First-principles data

Task: estimate the r2SCAN+rVV10 on r2SCAN geometries result for one impact of a neutral 25 eV Xe atom on Br-terminated Si(100)-(2×1) (one Br per dimer atom) (incident along the surface normal, aim point 0.1 Å from the topmost Si, trajectory 0.77 Å from Br (2.1 Å above the top) and 0.10 Å from a top Si, T = 0 K, at peak force on the projectile) (remark: not checked against measurements; one trajectory, not a mean).
Answer: potential energy relative to the slab at rest and the projectile at infinity 9.67 eV